crystal & symmetry & case & functional & remark & energy of formation [eV per atom] & measured \\
\hline
ZnAg$_2$GeS$_2$Se$_2$ & #42 & - & r2SCAN+rVV10 & doubtful: it includes the strain energy of another functional's geometry & -0.41 & - \\
LaRuAs$_2$ & R-3m, #166 & - & PET-MAD-S 1.6 (machine-learned potential) & - & -0.90 & - \\
Zr$_3$BN & R32, #155 & - & LDA & doubtful: it includes the strain energy of another functional's geometry & -1.20 & - \\
PtRh$_4$Ti$_5$ & P4/mmm, #123 & - & r2SCAN+rVV10 & - & -0.79 & - \\
LuPdCuSn & F-43m, #216 & - & PBEsol & - & -0.64 & - \\
ZnInGaSeS2Te & P1 & - & PBEsol & - & -0.57 & - \\
In$_2$Ga$_3$P$_3$TeSe$_2$ & Pmm2, #25 & - & HSE06 & doubtful: it includes the strain energy of another functional's geometry & -0.50 & - \\
NbZn & P2$_1$/m, #11 & - & HSE06 & doubtful: it includes the strain energy of another functional's geometry & -0.05 & - \\
MgYCuZn & F-43m, #216 & - & RPA@r2SCAN & - & -0.27 & - \\
HfZrB$_4$ & Pmmm, #47 & - & PET-OMAD-S (machine-learned potential) & - & -1.07 & - \\
TiW$_2$Mo$_2$C$_5$ & P3m1, #156 & - & LDA & doubtful: it includes the strain energy of another functional's geometry & -0.22 & - \\
Ta2Al3 & Fdd2 & - & r2SCAN & - & -0.26 & Ta2Al3 (phase not stated): formation enthalpy = -94.6 kJ/mol (298 K, Knudsen effusion mass spectrometry) \\
CsNaIn2Si2 & P4mm & - & r2SCAN+SOC & - & -0.01 & - \\
MgPb$_3$Sn$_2$Te$_6$ & C2/m, #12 & - & LDA & doubtful: it includes the strain energy of another functional's geometry & -0.38 & - \\
LiAgO$_2$ & C2/c, #15 & - & HSE06 & - & -0.58 & - \\
MgSnF$_6$ & Fm-3m, #225 & - & LDA & - & -3.19 & - \\
Cu$_2$InAlSeS$_3$ & P1, #1 & - & PET-MAD-S 1.6 (machine-learned potential) & - & -0.78 & - \\
In2AlSb3 & P3m1 & - & HSE06 & doubtful: it includes the strain energy of another functional's geometry & -0.23 & - \\
Mg$_3$Hf$_5$Zr & Cm, #8 & - & LDA & doubtful: it includes the strain energy of another functional's geometry & 0.06 & - \\
TiGeSi & P4/mmm, #123 & - & r2SCAN & - & -0.25 & - \\
Cd2ZnSeTe2 & P3m1 & - & revTPSS & - & -0.41 & - \\
ZrTi$_2$Pt$_3$Si$_3$ & P3m1, #156 & - & SCAN+rVV10 & - & -1.23 & - \\
Ba$_2$Cd$_2$P$_2$O & I4/mmm, #139 & - & PBEsol & - & -0.92 & - \\
FeCo$_5$Te$_6$ & R-3, #148 & - & PET-OMat-S (machine-learned potential) & - & -0.04 & - \\
LiHg$_2$TlSe$_2$O$_2$ & C2, #5 & - & r2SCAN & - & -0.59 & - \\
Al$_4$AsSb$_3$ & Amm2, #38 & - & PET-MAD-S 1.6 (machine-learned potential) & - & -0.32 & - \\
Zr$_2$Ag$_3$ & P4/nmm, #129 & - & vdW-DF-cx & doubtful: it includes the strain energy of another functional's geometry & -0.11 & - \\
Na$_2$Mg$_2$SbAs & P4/nmm, #129 & 2 + 2 superlattice & PBEsol & - & -0.55 & - \\
ZrCu$_2$Ge & Fm-3m, #225 & - & rMS-RPBEl & - & -0.18 & - \\
InGaBAlAs$_4$ & Pm, #6 & - & rev-vdW-DF2 & doubtful: it includes the strain energy of another functional's geometry & -0.07 & - \\
CoIr$_3$Sb$_4$Te$_4$ & R3, #146 & - & SCAN & doubtful: it includes the strain energy of another functional's geometry & -0.42 & - \\
AgCu$_2$Sn$_2$ & P-6m2, #187 & - & PBEsol & - & 0.20 & - \\